The reaction O-[C5H13O2Si]* + MoO2Cl2 → O-MoO2Cl* + [C5H13O2Si]Cl at a full inhibitor layer of trimethoxy(propyl)silane (bound by Si(nPr)(OMe)3 + H* → SiC5H13O2* + CH4O; 1.8 per nm²) on O-covered TiN(111) (1 ML O in the sites the next N layer would occupy), 1/3 of the O carrying H (1.62 nm² supercell) was studied in rev-vdW-DF2//r2SCAN+rVV10 (remark: not checked against measurements; a surface atom is drawn up, over an unknown barrier; other bonds change too), where its reaction energy to the adsorbed products, relative to the separated reactants equals 0.37 eV and its overall reaction energy, separated reactants to separated products equals 1.02 eV.
Within RPBE on rescaled r2SCAN geometries, the Mn-C pair (Mn on Cu's site and interstitial C) in Cu [Fm-3m] (108-site supercell, 1.86 Å apart, sharing 4 host neighbours, C beside 5 Cu) (remark: not checked against measurements) is found to have an Eb (positive if bound) of 0.550 eV.
A C atom (bonded to 3 H and C; one of 4 alike) of gaseous bis(acetylacetonato)tin (Sn(acac)2) (isolated molecule) was studied in RPBE ΔSCF on r2SCAN+rVV10 geometries, where its C 1s ionization potential (IP, relative to vacuum, aligned to one experimental line) equals 290.45 eV and its ΔBE(C 1s) vs. gas-phase CH4 (reference C bonded to 4 H) equals -0.39 eV.
A Ga atom (bonded to 4 O; 3.95 Å from the defect) at an O vacancy holding two H (charge +2; as one H on metal and a hydroxyl; the missing O was bonded to 2 In and 1 Ga; nearest metals Ga at 1.9 Å, In at 2.0 Å, In at 2.3 Å, Ga at 3.3 Å and Zn at 3.6 Å) in InGaZnO4 quenched into the amorphous state at 3 K ps⁻¹ was studied in LAK on r2SCAN geometries (remark: such values missed their lab check; a learned potential made the glass), where its C_Q(⁷¹Ga) equals -13.5 MHz.
The reaction HfCl4 → HfCl3* + Cl* at a full inhibitor layer of butanethiol (bound by BuSH + OH* → C4H9S* + H2O; 3.3 per nm²), less one molecule per cell, on amorphous HfO2 with 6.7 OH per nm² (1.19 nm² cell) was studied in HSE06-D3(BJ)//r2SCAN+rVV10 (remark: not checked against measurements; one patch of a glass that a learned potential made), where its ΔETS (vs. separated reactants) equals -1.22 eV, its surface reaction barrier starting from the adsorbed state equals 0.71 eV, its TS energy on the inhibited surface relative to that on the uninhibited surface, each at its best site equals 1.15 eV and its reaction energy to the adsorbed products, relative to the separated reactants equals -1.48 eV.
Within r2SCAN, an In atom (with a share of the trapped electrons; neighbours O at 2.10, 2.15, 2.25 and 2.30 Å; nearest metal In at 2.84 Å; 1.83 Å from the defect) at an O vacancy (charge 0; the missing O was bonded to 4 In; nearest metals In at 1.7 Å, In at 1.8 Å, In at 2.5 Å, Zn at 2.9 Å and In at 2.9 Å) in a-InZnO (In:Zn = 1:2) (remark: such values missed their lab check, which had only other elements; a learned potential made the glass; includes a lasting rearrangement of the glass) is found to have a C_Q (e²qQ/h) of ¹¹⁵In of 290 MHz and a η (EFG) of 0.18.
Within scalar-relativistic PBE0, an isolated pair of neutral F and Cs atoms (lowest electronic state found, classical scattering by the repulsive part of the potential, by centre-of-mass energy) (remark: not checked against measurements) is found to have a momentum-transfer cross section at 100 eV of 3.28 Å², a momentum-transfer cross section at 300 eV of 2.04 Å², a momentum-transfer cross section at 1000 eV of 1.00 Å² and a momentum-transfer cross section at 3000 eV of 0.463 Å².
The complex formed by interstitial hydrogen and germanium incorporated on the silicon sublattice in beta-Si3N4 [P63/m] (charge 0, spin 1/2, about Cs symmetry, nucleus: N with 2 Si at 1.72 Å and 1 Ge at 1.85 Å, 1.85 Å from the atom with the most spin) was studied in r2SCAN on HSE06 geometries (remark: this charge is never the stable one), where its ¹⁴N nuclear quadrupole coupling constant equals -1.92 MHz and its spin-up minus spin-down electron count in the atom's Voronoi cell equals 0.143 electrons.